When the hydrogen–chlorine complex (H_i–Cl_S) in zinc blende ZnS is calculated with DFT (r2SCAN), the metastable (+1/0) donor level above the valence band is 0.34 eV. When In/La site exchange in InLaOSe2 (Aem2) (charge: 0) is calculated with DFT (r2SCAN), the swap energy ΔE_swap for two nearby atoms is 2.87 eV. When a zinc vacancy (V_Zn) in ZnBeSi2P4 (I-4) (in the growth regime where the defect forms most readily) is calculated with r²SCAN with HSE06 band edges (remark: further charges may be stable), the defect formation energy at the valence band maximum (q = +2) is 1.94 eV, the defect formation energy at the valence band maximum (q = +1) is 2.70 eV, the defect formation energy at the valence band maximum (q = 0) is 2.91 eV and the defect formation energy at the valence band maximum (q = -2) is 4.13 eV. When the (0001) surface of RbCd(CO3)F (P-6m2) (ending in RbF over CdCO3, from the bulk band edges) is calculated with DFT (r2SCAN), the ionisation energy is 4.25 eV.